Simulation summary

[DFT (r2SCAN)] tetragonal Ag₂HgSnTe₄ (space group I4̄2m, tetragonal): lattice constant a = 6.474 Å, lattice constant c = 12.98 Å